- ZrO2, (100) film, about 8 Å thick, with S for the outermost O: HSE06@PBE calculated electronic band gap 2.53 eV
- 3R-NbS2, two-dimensional crystal, N = 2 layers: rev-vdW-DF2 vacuum work function 6.34 eV
- HfTaPtSe6 in Cm, two-dimensional crystal, N = 2 layers: DFT (LDA) (remark: doubtful) density of states N(E) averaged over approximately E_F ± 0.2 eV 0.428 states/eV per atom
- ordered CdS0.6Se0.4 in R3m, (11-20)-oriented surface, thickness t = 4.3 Å: DFT-PBE electron affinity (EA) 3.90 eV
- ordered BiSbSe0.5Te2.5 in C2/m: HSE06@PBE calculated minimum direct energy gap 0.407 eV
- ordered Ga0.75Al0.25P in Amm2: DFT (LDA) hole eff. mass (directional harmonic avg.) 0.229 m_0
- Y3Au2 in P4/mbm, neutral Y vacancy (14-fold site), 30-atom supercell: DFT-PBEsol density of states N(E) averaged over approximately E_F ± 0.4 eV 1.021 states/eV per atom
- ordered AlP0.25Sb0.75 in Cm: PET-MAD-S 1.6 (machine-learned potential) cell volume per atom 27.0 A^3/atom
- ZrVSi2 in Pmn2_1, (100)-oriented surface, thickness t = 7.3 Å: DFT (LDA) density of states N(E) averaged over approximately E_F ± 0.2 eV 0.871 states/eV per atom
- TaZrN, slab model of the (100) surface, approximately 8 Å thick, with Nb on the outermost Zr sites: DFT-PBEsol density of states N(E) averaged over approximately E_F ± 0.2 eV 0.785 states/eV per atom
- PtNiAl2 in Pmn2_1, (100)-oriented surface, thickness t = 6.2 Å: DFT-PBE density of states N(E) averaged over approximately E_F ± 0.2 eV 0.455 states/eV per atom
- YCo3NiB in P6/mmm: SevenNet-l3i5 (machine-learned potential) cell volume per atom 12.4 A^3/atom